{"compound": "Zr4RuSi4", "space_group": "No. 12", "system": "[010], [001] shear strain component = +1.2%", "method": "TM", "N(E) within ~0.2 eV of EF [states/eV per atom]": 0.468}
{"compound": "CdPbPSb", "space_group": "No. 24", "method": "LDA", "N(E) within ~0.2 eV of EF [states/eV per atom]": 0.112}
{"compound": "GdPd3B", "space_group": "Pm-3m", "method": "HISS", "N(E) within ~0.2 eV of EF [states/eV per atom]": 0.488, "spin polarization near the Fermi level [%]": -4.69}
{"compound": "Cu3Ge (tricopper germanide)", "space_group": "No. 221", "method": "MS1", "N(E) within ~0.2 eV of EF [states/eV per atom]": 0.300, "⟨vF⟩ [10⁵ m/s]": 10.13}
{"compound": "Mn3Fe2Ni", "space_group": "No. 156", "method": "HSE06", "N(E) within ~0.2 eV of EF [states/eV per atom]": 0.294, "spin polarization near the Fermi level [%]": -16.96, "largest local spin magnetic moment μ_spin [μB]": 4.203}
{"compound": "TiCo4Ni", "space_group": "F-43m", "method": "mBEEF", "remark": "doubtful", "N(E) within ~0.2 eV of EF [states/eV per atom]": 1.079, "spin polarization near the Fermi level [%]": -69.22, "largest local spin magnetic moment μ_spin [μB]": 1.678}
{"compound": "CuSiF6", "space_group": "R-3", "method": "WC", "N(E) within ~0.2 eV of EF [states/eV per atom]": 0.674, "spin polarization near the Fermi level [%]": -100, "largest local spin magnetic moment μ_spin [μB]": 0.744}
{"compound": "V6GaN", "space_group": "No. 148", "method": "LDA", "N(E) within ~0.2 eV of EF [states/eV per atom]": 1.010}
{"compound": "Ni5S", "space_group": "No. 12", "method": "HSE06", "remark": "doubtful: a missing or small moment may come from starting with too little spin, or none", "N(E) within ~0.2 eV of EF [states/eV per atom]": 0.506}
{"compound": "Co5Al", "space_group": "P-62m", "system": "at 8 GPa", "method": "SOGGA11", "N(E) within ~0.2 eV of EF [states/eV per atom]": 1.380, "spin polarization near the Fermi level [%]": -62.42, "largest local spin magnetic moment μ_spin [μB]": 1.390, "MCA energy (positive for easy-axis anisotropy) [meV per atom]": -0.009, "MAE density (easy axis if positive) [MJ/m³]": -0.136, "orbital magnetic moment of the most magnetic element [μB]": 0.073}
{"compound": "WAl8", "space_group": "I4/mmm", "method": "r2SCAN+SOC", "N(E) within ~0.2 eV of EF [states/eV per atom]": 0.450}
{"compound": "La6FeCoSn2", "space_group": "No. 107", "system": "uniaxially strained by -3% along [100]", "method": "optB88-vdW", "N(E) within ~0.2 eV of EF [states/eV per atom]": 0.663}
{"compound": "tetragonal dimolybdenum boride", "system": "(100) biaxial strain, ε = -1.5%", "method": "mBEEF", "remark": "doubtful: the k-mesh, or the interpolation on it, may be too coarse", "N(E) within ~0.2 eV of EF [states/eV per atom]": 0.654}
{"compound": "ZrSeTe", "space_group": "No. 156", "system": "(0001) biaxial strain, ε = -1.2%", "method": "optB88-vdW", "N(E) within ~0.2 eV of EF [states/eV per atom]": 0.241}
{"compound": "Ca6Cd2N", "space_group": "No. 225", "system": "(111) biaxial strain, ε = -0.5%", "method": "PBEsol", "N(E) within ~0.2 eV of EF [states/eV per atom]": 0.845, "ΔE vs. the undeformed cell [meV per atom]": 0.320, "mean in-plane normal stress in the tension-positive convention [GPa]": -0.377}
{"compound": "Sr2RhFeGe2", "space_group": "No. 115", "method": "GAM", "N(E) within ~0.2 eV of EF [states/eV per atom]": 0.782}
{"compound": "CsCl-type YPd", "method": "PBEsol", "remark": "doubtful: two programs disagree under PBEsol", "N(E) within ~0.2 eV of EF [states/eV per atom]": 0.598, "⟨vF⟩ [10⁵ m/s]": 7.260, "total energy with respect to the Cmcm structure [meV per atom]": 33.80}
{"compound": "Cu4Zn3", "space_group": "No. 71", "system": "under 7.5 GPa", "method": "HSE06", "N(E) within ~0.2 eV of EF [states/eV per atom]": 0.226}
{"compound": "Li2CaAg2As2", "space_group": "No. 166", "system": "uniaxially strained by +0.75% along [0001]", "method": "LAK", "N(E) within ~0.2 eV of EF [states/eV per atom]": 0.052}
{"compound": "MnNbGaC", "space_group": "P-6m2", "method": "HSEsol", "N(E) within ~0.2 eV of EF [states/eV per atom]": 0.182, "spin polarization near the Fermi level [%]": -20.42, "largest local spin magnetic moment μ_spin [μB]": 3.404}
{"compound": "EuAuZn2Ge", "space_group": "No. 107", "method": "r²SCAN", "remark": "doubtful", "N(E) within ~0.2 eV of EF [states/eV per atom]": 0.893}
{"compound": "La4PbAsTe2", "space_group": "No. 10", "method": "r2SCAN+rVV10", "N(E) within ~0.2 eV of EF [states/eV per atom]": 0.336}
{"compound": "NbS2", "system": "sheet", "method": "r²SCAN", "N(E) within ~0.2 eV of EF [states/eV per atom]": 0.630}
{"compound": "ScWF6", "space_group": "No. 225", "method": "PBEsol", "N(E) within ~0.2 eV of EF [states/eV per atom]": 1.355, "G_Hill [GPa]": 31.21, "VRH Young's modulus [GPa]": 85.16, "single-crystal elastic constant C11 [GPa]": 270.7, "single-crystal elastic constant C12 [GPa]": 21.64, "single-crystal elastic constant C44 [GPa]": 5.69}